Computed values

compound, case, method, remark, mean θ_tilt (tail axis to surface normal) [°]
"hydroxylated wurtzite ZnO(0001), with 5.6 bridging OH per nm²", "ordered monolayer of the aminosilane C12H29NSi (O-H* + R-SiMe2(NMe2) → O-SiMe2R* + HNMe2, R = octyl), 2.22 × 10¹⁴ molecules/cm², 2 per cell", rev-vdW-DF2, this kind of calculation missed its lab check; the polar slab has an unscreened field; such tilts were far too large, 58
"clean β-Mo2N-structure W2N(001), tetragonal phase", "ordered monolayer of the thiol C10H5F17S (R-SH → RS* + ½ H2, R = 1H,1H,2H,2H-perfluorodecyl), 2.18 × 10¹⁴ molecules/cm², 2 per cell", rev-vdW-DF2, this kind of calculation missed its lab check; such tilts were far too large, 55.5
clean RuO2(110) surface, "ordered monolayer of the amine C4H11N (R-NH2 → RNH2*, R = butyl), 5.1 × 10¹⁴ molecules/cm², 2 per cell", rev-vdW-DF2, "this kind of calculation missed its lab check; r2SCAN+rVV10's magnetism here may be an artefact; such tilts were far too large; without spin, though the layer may be magnetic", 17.5
bare NiAl(110), "ordered monolayer of the phosphonic acid C11H23O3P (R-PO(OH)2 → RPO3H* + ½ H2, R = undec-10-enyl), 3.46 molecules per nm², 2 per cell", rev-vdW-DF2, this kind of calculation missed its lab check; such tilts were far too large, 50
pristine Ir(111), "ordered monolayer of the phosphonic acid C10H6F17O3P (R-PO(OH)2 → RPO3H* + ½ H2, R = 1H,1H,2H,2H-perfluorodecyl), 3.14 × 10¹⁴ molecules/cm², 2 per cell", rev-vdW-DF2, this kind of calculation missed its lab check; such tilts were far too large, 45
bare (001) surface of the monoclinic polymorph of HfO2, "ordered monolayer of the carboxylic acid C13H10O2 (R-COOH → RCOO* + H*, R = biphenyl-4-yl, H* on a surface anion), 2.53 × 10¹⁴ molecules/cm², 2 per cell", rev-vdW-DF2, this kind of calculation missed its lab check; such tilts were far too large; includes a rearrangement of the surface, 47
bare Al(111), "ordered monolayer of the phosphonic acid C12H27O3P (R-PO(OH)2 → RPO3H* + ½ H2, R = dodecyl), 4.15 molecules per nm², 2 per cell", rev-vdW-DF2, this kind of calculation missed its lab check; such tilts were far too large, 42
pristine Au(111), "ordered monolayer of the phosphonic acid C11H25O4P (R-PO(OH)2 → RPO3H* + ½ H2, R = 11-hydroxyundecyl), 3.92 × 10¹⁴ molecules/cm², 2 per cell", rev-vdW-DF2, this kind of calculation missed its lab check; such tilts were far too large; without the herringbone reconstruction, 45.5
clean h-La2O3(0001) surface, "ordered monolayer of the thiol C6H6S (R-SH → RS* + H*, R = phenyl, H* on a surface anion), 3.74 × 10¹⁴ molecules/cm², 2 per cell", rev-vdW-DF2, this kind of calculation missed its lab check; such tilts were far too large; includes a rearrangement of the surface, 25.5
pristine Ni(111), "ordered monolayer of the phosphonic acid C6H7O3P (R-PO(OH)2 → RPO3* + H2, R = phenyl), 4.81 × 10¹⁴ molecules/cm², 2 per cell", rev-vdW-DF2, this kind of calculation missed its lab check; such tilts were far too large, 9
pristine Pd(111), "ordered monolayer of the thiol C6H6S (R-SH → RS* + ½ H2, R = phenyl), 3.81 × 10¹⁴ molecules/cm², 2 per cell", rev-vdW-DF2, this kind of calculation missed its lab check; r2SCAN+rVV10's magnetism here may be an artefact; such tilts were far too large, 44
"bare CoSi2(111), ending in a Si-Co-Si trilayer", "ordered monolayer of the carboxylic acid C19H38O2 (R-COOH → RCOO* + ½ H2, R = octadecyl), 4.1 × 10¹⁴ molecules/cm², 2 per cell", rev-vdW-DF2, this kind of calculation missed its lab check; such tilts were far too large, 44.5
bare Ti(0001), "ordered monolayer of the phosphonic acid C8H19O3P (R-PO(OH)2 → RPO3H* + ½ H2, R = octyl), 3.85 molecules per nm², 2 per cell", rev-vdW-DF2, "this kind of calculation missed its lab check; r2SCAN+rVV10's magnetism here may be an artefact; such tilts were far too large; a packing with broken molecules is lower, so the layer may not last; without spin, though the layer may be magnetic", 44